Calculated properties

## an intermediate of the gas-phase oxidative addition TaHCp2 + N2H4 → TaH(NH2)2Cp2, triplet, with both the old and the new bonds
ωB97M-V//ωB97X-D3(BJ) results
remark: not checked against measurements; strong spin-orbit coupling is left out
enthalpy at 298 K relative to the separated reactants: 74.1 kJ/mol

## the product complex of the gas-phase ligand exchange Ta(CH3)3Cl2 + AlCl3 → Ta(CH3)2Cl3 + Al(CH3)Cl2, singlet
r²SCAN-D4//ωB97X-D3(BJ) results
remark: not checked against measurements
enthalpy at 298 K relative to the separated reactants: -78.1 kJ/mol

## the product complex of the gas-phase ligand exchange Ti(CH3)Br3 + Al(CH3)3 → Ti(CH3)2Br2 + Al(CH3)2Br, singlet
PW6B95-D3(BJ)//ωB97X-D3(BJ) results
remark: not checked against measurements
enthalpy at 298 K relative to the separated reactants: -64.1 kJ/mol

## the product complex of the gas-phase protolysis Pt(CH3)3Cp + CH3C(O)OH → Pt(CH3C(O)O)(CH3)2Cp + CH4, singlet
ωB97M-V//ωB97X-D3(BJ) results
remark: not checked against measurements
enthalpy at 298 K relative to the separated reactants: -24.3 kJ/mol

## prereaction complex for gas-phase formation of Ru(CH2CHCH2)2(C2H5)I from Ru(CH2CHCH2)2 and CH3CH2I by oxidative addition (OA), singlet
PBE0-D3(BJ)//ωB97X-D3(BJ) results
remark: not checked against measurements
enthalpy at 298 K relative to the separated reactants: -81.6 kJ/mol

## reactant complex of the gas-phase ligand exchange Mo((CH3)3CN)2(N(CH3)2)2 + SiH2Cl2 → MoH((CH3)3CN)2(N(CH3)2) + SiHCl2N(CH3)2, singlet
ωB97M-V//ωB97X-D3(BJ) results
remark: not checked against measurements
enthalpy at 298 K relative to the separated reactants: -36.7 kJ/mol

## reactant complex of the gas-phase reaction Ru(cyclo[CHCHCHCHN])(EtCp) + Si(OH)3(Si(OH)3) → Ru(cyclo[CHCHCHCHN])(Si(OH)3) + Si(OH)3(cyclo[C(CH2CH3)CHCHCHCH]), singlet; second reactant: a molecular model of an oxygen vacancy, which is an Si-Si bond; surface modeled: silica
r²SCAN-D4//ωB97X-D3(BJ) results
remark: not checked against measurements
enthalpy at 298 K relative to the separated reactants: -54.7 kJ/mol

## precursor complex for the gas-phase HfI4 + SiF2 → Hf(SiF2I)I3 insertion, singlet
r²SCAN-D4//ωB97X-D3(BJ) results
remark: not checked against measurements
enthalpy at 298 K relative to the separated reactants: -35.6 kJ/mol

## gas-phase WO2Cl2 + GeH2 → WO2(GeH2Cl)Cl insertion intermediate, singlet, with both the old and the new bonds
PW6B95-D3(BJ)//ωB97X-D3(BJ) results
remark: not checked against measurements
enthalpy at 298 K relative to the separated reactants: -128.1 kJ/mol

## an intermediate of the gas-phase ligand exchange AlH(C2H5)2 + BH3 → AlH2(C2H5) + BH2CH2CH3, singlet, with both the old and the new bonds
PW6B95-D3(BJ)//ωB97X-D3(BJ) results
remark: not checked against measurements
enthalpy at 298 K relative to the separated reactants: -155.3 kJ/mol

## WH3F3···SiH3F product complex formed by gas-phase ligand exchange between WH2F4 and SiH4, singlet
PBE0-D3(BJ)//ωB97X-D3(BJ) results
remark: not checked against measurements
enthalpy at 298 K relative to the separated reactants: -68.8 kJ/mol

## pre-reactive complex for the protonolysis reaction BCl3 + CH3SH → BCl2SCH3 + HCl in the gas phase, singlet
PBE0-D3(BJ)//ωB97X-D3(BJ) results
remark: not checked against measurements
enthalpy at 298 K relative to the separated reactants: -42.8 kJ/mol

## the reactant complex of the gas-phase insertion WOF4 + SiF2 → WO(SiF3)F3, singlet
PW6B95-D3(BJ)//ωB97X-D3(BJ) results
remark: not checked against measurements
enthalpy at 298 K relative to the separated reactants: -38.7 kJ/mol

## Sn(CH3)2Cl2···Al(CH3)2Cl product complex formed by gas-phase ligand exchange between Sn(CH3)Cl3 and Al(CH3)3, singlet
PW6B95-D3(BJ)//ωB97X-D3(BJ) results
remark: not checked against measurements
enthalpy at 298 K relative to the separated reactants: -154.4 kJ/mol

## the reactant complex of the gas-phase protolysis CoCl2 + H2O2 → Co(OOH)Cl + HCl, quartet
PW6B95-D3(BJ)//ωB97X-D3(BJ) results
remark: not checked against measurements
enthalpy at 298 K relative to the separated reactants: -70.0 kJ/mol

## reactant complex (RC) for the ligand-exchange reaction Nb(CH3O)5 + AlCl3 → Nb(CH3O)4Cl + Al(CH3O)Cl2 in the gas phase, singlet
ωB97M-V//ωB97X-D3(BJ) results
remark: not checked against measurements
enthalpy at 298 K relative to the separated reactants: -184.8 kJ/mol

## Al(C2H5)3·CH3C(O)OH adduct preceding gas-phase protolysis to Al(CH3C(O)O)(C2H5)2 and C2H6, singlet
r²SCAN-D4//ωB97X-D3(BJ) results
remark: not checked against measurements
enthalpy at 298 K relative to the separated reactants: -98.6 kJ/mol

## prereaction complex for gas-phase formation of RuH(OH)Cl2(CO)2 from RuCl2(CO)2 and H2O by oxidative addition (OA), singlet
r²SCAN-D4//ωB97X-D3(BJ) results
remark: not checked against measurements
enthalpy at 298 K relative to the separated reactants: -105.3 kJ/mol

## pre-reactive complex for the protonolysis reaction Zr(CH3O)Cl3 + CH3OH → Zr(CH3O)2Cl2 + HCl in the gas phase, singlet
ωB97M-V//ωB97X-D3(BJ) results
remark: not checked against measurements
enthalpy at 298 K relative to the separated reactants: -80.4 kJ/mol

## pre-reaction complex for the gas-phase abstraction reaction Nb(CH3O)5 + Cl → Nb(CH3O)4(HCHO) + HCl, doublet
PW6B95-D3(BJ)//ωB97X-D3(BJ) results
remark: not checked against measurements
enthalpy at 298 K relative to the separated reactants: -95.2 kJ/mol

## reactant complex (RC) for the ligand-exchange reaction PtF6 + Ga(CH3)3 → Pt(CH3)F5 + Ga(CH3)2F in the gas phase, triplet
PW6B95-D3(BJ)//ωB97X-D3(BJ) results
remark: not checked against measurements; strong spin-orbit coupling is left out
enthalpy at 298 K relative to the separated reactants: -307.5 kJ/mol

## reactant complex of the gas-phase reaction Zr(N(CH3)2)4 + C6H5OH → Zr(OC6H5)(N(CH3)2)3 + HN(CH3)2, singlet; second reactant: a molecular model of a phenolic hydroxyl; surface modeled: an oxidised carbon mask, or a resist
PBE0-D3(BJ)//ωB97X-D3(BJ) results
remark: not checked against measurements
enthalpy at 298 K relative to the separated reactants: -46.2 kJ/mol

## ligand-exchange intermediate for TaH2I3(g) + BH3(g) → TaH3I2(g) + BH2I(g), singlet, with both the old and the new bonds
r²SCAN-D4//ωB97X-D3(BJ) results
remark: not checked against measurements
enthalpy at 298 K relative to the separated reactants: -103.9 kJ/mol

## ligand-exchange intermediate for TaI5(g) + BCl3(g) → TaClI4(g) + BCl2I(g), singlet, with both the old and the new bonds
PBE0-D3(BJ)//ωB97X-D3(BJ) results
remark: not checked against measurements
enthalpy at 298 K relative to the separated reactants: -1.7 kJ/mol

## reactant complex of the gas-phase abstraction Al(CH3CH(CH3)O)(CH3)2 + NH2 → Al(CH3C(CH3)O)(CH3)2 + NH3, doublet
ωB97M-V//ωB97X-D3(BJ) results
remark: not checked against measurements
enthalpy at 298 K relative to the separated reactants: -119.5 kJ/mol

## the product complex of the gas-phase protolysis Ta((CH3)3CN)(N(CH3)2)3 + H2O2 → Ta((CH3)3CN)(N(CH3)2)2(OOH) + HN(CH3)2, singlet
ωB97M-V//ωB97X-D3(BJ) results
remark: not checked against measurements
enthalpy at 298 K relative to the separated reactants: -131.1 kJ/mol

## product complex of the gas-phase ligand exchange AlH(C2H5)2 + AlH3 → AlH2(C2H5) + AlH2(C2H5), singlet
PW6B95-D3(BJ)//ωB97X-D3(BJ) results
remark: not checked against measurements
enthalpy at 298 K relative to the separated reactants: -154.6 kJ/mol

## the product complex of the gas-phase ligand exchange Ir(acac)(cod) + TiCl4 → Ir(cod)Cl + Ti(acac)Cl3, singlet; acac: acetylacetonate, cod: 1,5-cyclooctadiene
ωB97M-V//ωB97X-D3(BJ) results
remark: not checked against measurements
enthalpy at 298 K relative to the separated reactants: -115.4 kJ/mol

## the product complex of the gas-phase reaction Ru(cyclo[CHCHCHCHN])(EtCp) + Si(NH2)4 → Ru(cyclo[CHCHCHCHN])(NHSi(NH2)3) + EtCpH, singlet; second reactant: a molecular model of an amino group; surface modeled: silicon nitride; EtCpH: 1-ethylcyclopentadiene
ωB97M-V//ωB97X-D3(BJ) results
remark: not checked against measurements
enthalpy at 298 K relative to the separated reactants: 153.9 kJ/mol

## ligand-exchange intermediate for RhCl3(g) + GeH4(g) → RhHCl2(g) + GeH3Cl(g), singlet, whose only reacting bonds are the old Rh-Cl and the new Rh-H
r²SCAN-D4//ωB97X-D3(BJ) results
remark: not checked against measurements; a ground state's spin is unsure
enthalpy at 298 K relative to the separated reactants: -94.7 kJ/mol

## reactant complex of the gas-phase insertion MoCp2Cl2 + SiF2 → Mo(SiClF2)Cp2Cl, singlet
ωB97M-V//ωB97X-D3(BJ) results
remark: not checked against measurements
enthalpy at 298 K relative to the separated reactants: -69.6 kJ/mol

## reactant complex of the gas-phase protolysis Ti(N(CH3)2)2Cl2 + CH3OH → Ti(N(CH3)2)(CH3O)Cl2 + HN(CH3)2, singlet
PBE0-D3(BJ)//ωB97X-D3(BJ) results
remark: not checked against measurements
enthalpy at 298 K relative to the separated reactants: -35.7 kJ/mol